First-principles data

Q: What does B3LYP-D4/C-PCM give for the intermediate in the aqueous cleavage of the As-O bond of As(OH)2-OAs(OH)2 (a cluster model of the native oxide of a III-V compound of As) by F⁻ (3 further explicit waters, etchant at 1 mol/L, associative path; at this point: adduct)?
A: The length of the As–O bond to the leaving group is 1.902 angstrom, the new As–F bond length is 2.313 angstrom and the angle subtended at the central atom by the added group and the leaving group is 172 deg.